compound, symmetry, case, theory, remark, result
tetragonal PbTiO3, P4mm, "Mg on Ti's site, in the growth that favours it most, with chemical potentials relative to the elements of -4.88 eV for Mg and -8.05 eV for Ti", r²SCAN with HSE06 band edges, not checked against measurements, "formation energy (charge -2, Fermi level at VBM) 2.77 eV; defect formation energy at mid-gap -0.28 eV"
orthorhombic tritantalum pentanitride, -, "magnesium at an interstitial site, at Δμ(Mg) = -1.96 eV vs. the element", r²SCAN with HSE06 band edges + a hydrogenic model with r²SCAN's band mass, a lower state may be missing; not checked against measurements, "formation energy (charge +1, Fermi level at VBM) -0.51 eV; formation energy (charge 0, Fermi level at VBM) 1.75 eV"
YAG (yttrium aluminum garnet), -, "arsenic at an interstitial site, growth conditions chosen to minimise the dopant's formation energy, As chemical potential 0 eV referenced to the element", r²SCAN with HSE06 band edges, a lower state may be missing; not converged with the cell's size; not checked against measurements, "formation energy (charge 0, Fermi level at VBM) 9.43 eV"
β-trisilicon tetranitride, -, "indium on the silicon site, growth conditions chosen to minimise the dopant's formation energy, chemical potentials of 0 eV (In) and -1.6 eV (Si) referenced to the elements", r²SCAN with HSE06 band edges, not converged with the cell's size; not checked against measurements, "formation energy (charge -1, Fermi level at VBM) 5.28 eV; formation energy (charge -2, Fermi level at VBM) 11.50 eV; defect formation energy at mid-gap 2.39 eV"
alpha-quartz GeO2, P3121, "Sb on Ge's site, in the growth that favours it most, with chemical potentials relative to the elements of -0.57 eV for Sb and -1.35 eV for Ge", r²SCAN with HSE06 band edges, not checked against measurements, "formation energy (charge +1, Fermi level at VBM) -1.86 eV; formation energy (charge 0, Fermi level at VBM) 1.98 eV; formation energy (charge -1, Fermi level at VBM) 5.80 eV; defect formation energy at mid-gap 0.88 eV"
GaAl₇N₈, Cm, "tantalum on the aluminum site, ordered alloy, 4b site with 4 N nearest neighbors at an average distance of 1.89 Å, under the growth conditions most favorable for the defect, Δμ_Ta = -1.4 eV and Δμ_Al = -1.96 eV relative to the elemental phases", r²SCAN with HSE06 band edges, the defect may not keep this charge in a larger cell; an unsure finite-size correction; not checked against measurements, "formation energy (charge -3, Fermi level at VBM) 20.46 eV"
anatase titania, -, "strontium on the titanium site, growth conditions chosen to minimise the dopant's formation energy, chemical potentials of -6.16 eV (Sr) and -7.8 eV (Ti) referenced to the elements", r²SCAN with HSE06 band edges, not converged with the cell's size; not checked against measurements, "formation energy (charge 0, Fermi level at VBM) 5.42 eV; formation energy (charge -2, Fermi level at VBM) 8.38 eV; defect formation energy at mid-gap 4.74 eV"
IGZO (ZnInGaO₄), R3m, "titanium on the gallium site, growth conditions chosen to minimise the dopant's formation energy, chemical potentials of -3.92 eV (Ti) and -0.8 eV (Ga) referenced to the elements", r²SCAN with HSE06 band edges + a hydrogenic model with r²SCAN's band mass, not checked against measurements, "formation energy (charge 0, Fermi level at VBM) 0.33 eV"
GeSi₃, P-4m2, "vanadium on the silicon site, chemically ordered alloy, 2g lattice site, coordination shell of 2 Si and 2 Ge with mean radius 2.38 Å, chemical potential limit most favourable to the defect (V: -1.39 eV, Si: 0 eV, pure elements taken as zero)", r²SCAN with HSE06 band edges, the defect may not keep this charge in a larger cell; not checked against measurements, "formation energy (charge -2, Fermi level at VBM) 5.82 eV"
hexagonal gallium(III) nitride, -, "sodium on the gallium site, growth conditions chosen to minimise the dopant's formation energy, chemical potentials of -0.15 eV (Na) and -0.27 eV (Ga) referenced to the elements", r²SCAN with HSE06 band edges + a polaron self-interaction correction, not checked against measurements, "formation energy (charge -1, Fermi level at VBM) 6.03 eV"
hexagonal boron nitride, -, "potassium at an interstitial site, growth conditions chosen to minimise the dopant's formation energy, K chemical potential 0 eV referenced to the element", r²SCAN+rVV10 with HSE06 band edges, a lower state may be missing; not converged with the cell's size; not checked against measurements, "formation energy (charge +1, Fermi level at VBM) -0.93 eV; defect formation energy at mid-gap 1.83 eV"
gallium(III) antimonide-I, -, "tungsten at an interstitial site, growth conditions chosen to minimise the dopant's formation energy, W chemical potential 0 eV referenced to the element", r²SCAN+rVV10 with HSE06 band edges, an unsure finite-size correction; a lower state may be missing; the defect may not keep this charge in a larger cell; not checked against measurements, "formation energy (charge +3, Fermi level at VBM) 4.55 eV"
disilicon dinitride oxide (Si₂ON₂), Cmc2₁, "zirconium on the silicon site, growth conditions chosen to minimise the dopant's formation energy, chemical potentials of -1.95 eV (Zr) and -0.03 eV (Si) referenced to the elements", r²SCAN with HSE06 band edges + a polaron self-interaction correction, not converged with the cell's size; not checked against measurements, "formation energy (charge +1, Fermi level at VBM) 1.95 eV"
α-SnO, P4/nmm, "Mo on Sn's site, in the growth that favours it most, with chemical potentials relative to the elements of -0.61 eV for Mo and 0 eV for Sn", r²SCAN+rVV10 with HSE06 band edges, an unsure finite-size correction; the defect may not keep this charge in a larger cell; not checked against measurements, "formation energy (charge -1, Fermi level at VBM) 3.68 eV"
trigonal yttrium oxide fluoride, -, "ruthenium at an interstitial site, chemical potentials referenced to the elemental phases", HSE06 hybrid DFT, a lower state may be missing; a hybrid suits this metal reservoir poorly; not checked against measurements, "formation energy (charge 0, Fermi level at VBM) 6.35 eV; formation energy (charge -2, Fermi level at VBM) 17.79 eV"
rutile stannic oxide, -, "phosphorus on the tin site, growth conditions chosen to minimise the dopant's formation energy, chemical potentials of -1.86 eV (P) and -0.3 eV (Sn) referenced to the elements", r²SCAN with HSE06 band edges + a hydrogenic model with r²SCAN's band mass, not checked against measurements, "formation energy (charge 0, Fermi level at VBM) 3.23 eV"